Computed values

[derived from HSE06, and from the study of doping limits (r²SCAN, against HSE06's band edges)] Cd5ZnO6 [C2/m, no. 12]: width of the Fermi-level window between the doping limits = 2.13 eV
[r2SCAN] KB6 [Pm-3m], (111) surface: surface energy γ = 1.49 J/m²
[PBEsol] KSrTa2O6 [P4/mmm, no. 123], (101)-oriented surface: surface energy γ = 1.33 J/m²
[r²SCANh] NaAg7Ga8O16 [P1, no. 1]: calculated band gap = 1.72 eV
[r²SCAN+rVV10] Ni2TaGa [Fm-3m], (331) surface, no spin: surface energy γ = 2.47 J/m²
[r²SCAN+U+rVV10] Na2Ni3O5 [P-1, no. 2], (10-3)-oriented surface: surface energy γ = 0.90 J/m²
[r2SCAN] ScHf7B16 [P6/mmm, no. 191], spin-restricted: formation enthalpy = -1.08 eV/atom
[r2SCAN] Hf6N5 [C2/m], interstitial F: binding energy (BE) of one additional F atom = 2.60 eV, volume change on inserting one F atom = 5.4 Å^3, change in total magnetic moment of the cell on adding one F atom = 0.00 Bohr magnetons
[r²SCAN+rVV10] β′-As2Te3: mass density = 6.18 g cm⁻³, decomposition energy ΔEd (compound minus competing phases) = 16 meV per atom, cohesive energy per atom = 2.72 eV/atom [measured: As2Te3 (C2/m): cohesive energy = 2.64 eV per atom (heats of formation); As2Te3 (monoclinic, C2/m): density = 6 g/cm³ (single crystal, 293 K)]
[r2SCAN] Sc5S3 [Pnma], (001) surface (remark: perhaps lowered by a distortion): surface energy γ = 0.99 J/m²
[r²SCAN+rVV10] La2PdI2 [R-3m, no. 166]: elastic shear modulus = 10 GPa, Young's modulus E = 27 GPa
[r²SCAN+rVV10] SnGeSe2 [R3m, no. 160]: net magnetic moment μ = 0.00 μ_B/atom
[r²SCAN+rVV10] AgMg2InSe4 [Cm, no. 8], (31-1)-oriented surface: surface energy γ = 0.55 J/m²
[r²SCAN+rVV10] Fe2Co2Al [R-3m, no. 166]: elastic shear modulus = 109 GPa, Young's modulus E = 272 GPa
[r²SCAN+rVV10] Zn2NI [Pnma, no. 62]: net magnetic moment μ = 0.00 μ_B/atom
[r2SCAN] PtTl3 [P6_322, no. 182]: formation enthalpy = -0.05 eV/atom